Simulation summary

With HSE06, we obtain for Zn on Hf's site near the interface of amorphous HfO2 on amorphous InGaZn4O7 (2.5 Å into the amorphous HfO2 from interface 1, at a site bonded to 7 O) (remark: one site in one model; a metastable level; this method missed its lab check; includes rebonding) an ε_vert(+1→0) − E_VBM(a-InGaZn₄O₇) of 2.88 eV, an E_rel (q: +1 → 0, after the vertical transition) of 1.64 eV and a mass-weighted structural difference between the equilibrium geometries in charge states +1 and 0 of 9.7 amu^½ Å.